Simulation summary

| Formula | Case | Theory | Remark | Infrared intensity (per cell, field normal to the surface) [km/mol] |
|---|---|---|---|---|
| H-terminated Si(110) (apart from the reaction site) | band of the antisymmetric deformation of SiH3 bonded to Si (2 modes per cell) at the reacting site after the step Si2H6(g) → Si2H5* + H* (at two bonded surface atoms (bare Si and bare Si)), 1.3 nm² cell | r2SCAN+rVV10 | not checked against measurements; this method's intensities are noisy on Si and Ge, and weak ones by twofold or more; the product may have lower forms | 54 |
| (101)-oriented alpha-cristobalite SiO$_{2}$ with 4.9 Q3 Si-OH surface sites per nm² | band of the O-H stretch of hydrogen-bonded OH bonded to Si (one mode per cell) at the reacting site after the step Hf-O-H* + ZrCl4 → Hf-O-ZrCl3* + HCl (earlier: HfCl4 binds at O-H and loses Cl as HCl, then H2O replaces the grafted group's Cl with OH, releasing HCl (three times)), 1.6 nm² cell | r2SCAN+rVV10 | not checked against measurements; the product may have lower forms | 140 |